Simulation summary

Within r²SCAN+rVV10, monoclinic C12H14N2NiO4 (C2/c) is found to have a distance to the convex hull of 146 meV per atom, an E_coh of 4.91 eV per atom and a mass density of 1.67 g/cm3.
monoclinic Sc-Ni-Zn compound Sc4Ni2Zn5 (P2/m) was studied in DFT-r2SCAN, where its color coordinate L* equals 78, its a* value equals 4, its CIELAB b* equals 5 and its CIELAB chroma C* equals 7.
Within DFT-r2SCAN, tetragonal AgMg4(AsO4)3 (I-42d) is found to have a Pugh ratio (K/G) of 2.04, a v_l of 6.75 km s⁻¹, a transverse speed of sound of 3.67 km s⁻¹, an average sound velocity of 4.10 km s⁻¹, a θ_D of 544 K and a minimal lattice thermal conductivity (k_min) of 1.6 W/(m K).
rhombohedral magnesium palladium arsenide (Mg3Pd4As) (R-3m) was studied in DFT-r2SCAN, where its mean Bader atomic volume of magnesium equals 5.5 Å3, its mean Bader atomic volume of palladium equals 22.6 Å3 and its mean Bader atomic volume of arsenic equals 17.9 Å3.
Within DFT-HSE06, tetragonal sodium europium copper fluoride (NaEuCu2F8) (I422) is found to have a calculated E_g of 4.10 eV.
tetragonal La-Ni-Bi compound La2NiBi4 (P-4m2) was studied in r²SCAN+rVV10, where its reflectance trough wavelength equals 520 nm and its dip reflectance equals 38 %.
Within DFT-r2SCAN, cubic Mn-Ni-Zn compound MnNiZn2 (Fm-3m) is found to have a Bader partial charge averaged over Mn sites of 0.53 e, a Bader partial charge averaged over Ni sites of -0.41 e and a Bader partial charge averaged over Zn sites of -0.06 e.
monoclinic C8H8N2O4S2 (P21/c) was studied in r²SCAN+rVV10, where its hole mass m_h at 15 degrees from [101] equals 8.0 m₀, its hole mass m_h at 9 degrees from [10−1] equals 12 m₀ and its hole effective mass along the b axis equals 19 m₀.